DFT results

surface reaction AlClI3_ads → AlClI2_ads + I_ads on CoAl(110), Al/Co termination; optB88-vdW//rev-vdW-DF2 (remark: the same calculation in rev-vdW-DF2 missed its lab check; the saddle is mainly another motion than the bond's breaking); reaction barrier measured from the adsorbed reactant 0.10 eV
the reaction Ru(CH2CHCH2)2(cod)* → Ru(CH2CHCH2)2* + cod* on Ru(0001), cod: 1,5-cyclooctadiene; r2SCAN+rVV10//rev-vdW-DF2 (remark: the same calculation in rev-vdW-DF2 missed its lab check; it probably has a faster way to split; only an estimate, as no saddle converged); reaction barrier measured from the adsorbed reactant 1.52 eV; transition-state level on the energy profile, with the gas-phase reactant as zero -0.36 eV